First-principles data

At the r2SCAN molecular dynamics level, the recoil ejection of Mg from the surface of clean MgO(100) after replacing O with 2 Cl at 5.7 nm⁻² (Mg atom 1.42 Å below the topmost atom, with 6 Mg-Cl bonds to the surface, 11.52 eV recoil along the outward surface normal, 1.41 nm² cell, 0 K, single trajectory) shows an E⊥(Mg) at t = 44.86 fs of 3.88 eV, an E⊥(Mg) at t = 55.12 fs of 2.97 eV, an E⊥(Mg) at t = 64.77 fs of 2.36 eV, an E⊥(Mg) at t = 77.98 fs of 1.73 eV, an E⊥(Mg) at t = 93.4 fs of 1.27 eV and an E⊥(Mg) at t = 107.96 fs of 1.03 eV.